First-principles data

We ran N12 on HfPdGa2 [P4/mmm] and found that its formation energy per atom is -0.64 eV per atom. We ran DFT-PBEsol on ZnSnN2 [R-3m] and found that its formation energy per atom is 0.15 eV per atom. When CsKSbF6 [P3m1] is calculated with SevenNet-0 (machine-learned potential), the formation energy per atom is -2.57 eV per atom. When ScNb4Cu [P4/mmm] is calculated with MS0, the formation energy per atom is 0.14 eV per atom. When Y2InGe [Amm2] is calculated with DFT-PBEsol, the formation energy per atom is -0.74 eV per atom. We ran vdW-DF on LaRh2B2C [I4/mmm] (remark: doubtful: it includes the strain energy of another functional's geometry) and found that its formation energy per atom is -0.63 eV per atom. We ran PET-OMat-S (machine-learned potential) on Ir2Si3 [P63/mmc] and found that its formation energy per atom is -0.54 eV per atom. We ran optB88-vdW on LaRu2GeP [I4mm] and found that its formation energy per atom is -0.84 eV per atom. We ran MS-PBEl on TiRh4Zn2Ga [P4/mmm] (remark: doubtful: it includes the strain energy of another functional's geometry) and found that its formation energy per atom is -0.76 eV per atom. When InNbO4 [F-43m] is calculated with WC, the formation energy per atom is -2.04 eV per atom. We ran DFT (LDA) on BaPtZnGa2 [I-4m2] and found that its formation energy per atom is -0.52 eV per atom. We ran DFT (r2SCAN) on RuPtCuAl3 [Amm2] and found that its formation energy per atom is -0.57 eV per atom.